Computed values

GdNbPt6 (Fm-3m) / r2SCAN meta-GGA (remark: the magnetic order is undecided) / magnetic moment 0.9 μ_B/atom
PbIBr (Pnma) / G0W0 with spin-orbit coupling / calculated band gap 3.2 eV
MgHfF6 (P312) / r²SCAN0 / calculated band gap 10.8 eV
Ni8Rh3Pd2H5 (C2/m) / r2SCAN meta-GGA / calculated band gap 0.0 eV
RhNbO4 (P-42_1m) / DD-r²SCANH with spin-orbit coupling / calculated band gap 2.4 eV
LiTbO2 (Pnma) / HSE06 hybrid DFT / ΔE_f -3.0 eV atom⁻¹
Cu2HfSe3 (C2/m) / r²SCANh / cell volume per atom 21 Å³ per atom
Hf3Zr2FeSn3 (P6_3/mcm) / r2SCAN meta-GGA / highest magnetic moment on any atom 2.22 μB / μ_0M_s 0.07 T / absolute value of the spin polarization at E_F 8 % / ferromagnetic stabilization energy relative to the lowest competing magnetic order 15 meV per magnetic atom
KTaB2O6 (Pmn2_1) / HSE06 hybrid DFT / calculated E_g^dir 5.58 eV
LiLa2HO3 (Immm) / G0W0 with the Bethe-Salpeter equation (from r²SCAN) / energy of the lowest-lying direct excitonic state at the G₀W₀+BSE level 4.29 eV / calculated E_b of the optical-gap exciton 0.34 eV
Rb2NiO2 (I4/mmm) / r2SCAN meta-GGA / magnetic moment 0.0 μ_B/atom
Ca3Cu2Pb2As4 (P-3m1) / r²SCAN+rVV10 / ΔE_f -0.8 eV atom⁻¹
Sc2Mo3Si4 (Pnma) / r2SCAN meta-GGA / magnetic moment 0.0 μ_B/atom
BaCdO2 (P3_121) / r²SCANh / magnetic moment 0.0 μ_B/atom
ReMnSi (Pnma) / r²SCAN with spin-orbit coupling, self-consistent / MAE per unit volume K in r2SCAN with self-consistent spin-orbit coupling 6.45 MJ/m³ / magnetocrystalline anisotropy energy per magnetic site in r2SCAN with self-consistent spin-orbit coupling 1.668 meV
K2P3 (Fmmm) / r2SCAN meta-GGA / electronic contribution to the dielectric constant from r2SCAN 4.68
Ba4CaPtCd2 (Fmmm) / r2SCAN meta-GGA / cell volume per atom 40 Å³ per atom
Ni3ZnAl2 (P-3m1) / DFT (PBE) / cell volume per atom 12 Å³ per atom
ZrICl (Pnma) / HSEsol / calculated band gap 1.0 eV
CsTl4F5 (P4/n) / r2SCAN meta-GGA / magnetic moment 0.0 μ_B/atom
KAlTe2 (C2/c) / HSE06 hybrid DFT / calculated E_g^dir 2.82 eV / calculated E_g^SOC 2.75 eV / volumetric mass density 3.68 g/cm^3 / ΔE vs. competing phases -66 meV atom⁻¹
Li3PaSe4 (I4/mmm) / r²SCAN+rVV10 / cell volume per atom 21 Å³ per atom
Li6Co3I14 (P2/m) / r²SCAN+rVV10 / cell volume per atom 34 Å³ per atom
LaCBr (C2/m) / r2SCAN meta-GGA / volumetric mass density 4.87 g/cm^3 / ΔE vs. competing phases 21 meV atom⁻¹ / E_coh 5.62 eV atom⁻¹ / N(E_F) 0.39 per eV per atom